According to r2SCAN, Ni2Cu2Zn in C2/m, #12 has a minimum Cu–Cu interatomic distance of 2.47 Å, a minimum Ni–Ni interatomic distance of 2.49 Å and a Ni–Zn nearest-neighbor distance of 2.50 Å.

At the r2SCAN level, TiFeRuIr in F-43m, #216 shows a Fe–Ru nearest-neighbor distance of 2.63 Å, a Ti–Ir nearest-neighbor distance of 2.63 Å and a Ti–Ru nearest-neighbor distance of 2.63 Å.

At the r2SCAN level, IrPdSb in P4/nmm shows a Pd–Sb nearest-neighbor distance of 2.59 Å and an Ir–Sb nearest-neighbor distance of 2.64 Å.

At the r2SCAN level, AgCuCdCl4 in Imma, #74 shows a Cu–Cl nearest-neighbor distance of 2.47 Å, an Ag–Cl nearest-neighbor distance of 2.52 Å and a Cd–Cl nearest-neighbor distance of 2.64 Å.

At the r2SCAN level, Mn6Ga3C2N in C2/m, #12 shows a Mn–C nearest-neighbor distance of 1.99 Å, a Mn–N nearest-neighbor distance of 2.00 Å and a Mn–Ga nearest-neighbor distance of 2.66 Å.

According to r²SCAN+rVV10, La2YBi3 in I4/mmm, #139 has an Y–Bi nearest-neighbor distance of 3.19 Å and a La–Bi nearest-neighbor distance of 3.25 Å.

At the r²SCAN+rVV10 level, C12H9F3N2Si in P-1, #2 shows a H–C nearest-neighbor distance of 1.08 Å, a minimum N–N interatomic distance of 1.26 Å, a minimum C–C interatomic distance of 1.38 Å and a Si–F nearest-neighbor distance of 1.60 Å.

According to r²SCAN+rVV10, Ba4Bi2S in C2/m, #12 has a Ba–S nearest-neighbor distance of 3.17 Å and a Ba–Bi nearest-neighbor distance of 3.53 Å.

According to r2SCAN, PbPuF6 in R-3m, #166 has a Pu–F nearest-neighbor distance of 2.16 Å and a Pb–F nearest-neighbor distance of 2.44 Å.

At the r2SCAN level, MnIr2Al8 in Immm, #71 shows a Mn–Al nearest-neighbor distance of 2.58 Å and an Ir–Al nearest-neighbor distance of 2.59 Å.

According to r2SCAN, BaIr4Sn6 in I-42m, #121 has an Ir–Sn nearest-neighbor distance of 2.61 Å and a Ba–Ir nearest-neighbor distance of 3.36 Å.

At the r2SCAN level, BaRhNpS3 in P21/m shows a Rh–S nearest-neighbor distance of 2.34 Å, a Np–S nearest-neighbor distance of 2.75 Å and a Ba–S nearest-neighbor distance of 3.21 Å.